Simulation summary

HSE06 predicts that NTaTi (P4/nmm) has an average volume per atom of 12.6 Å³/atom.
PBEsol gives Ag2CuIn (F-43m) an average volume per atom of 16.5 Å³/atom.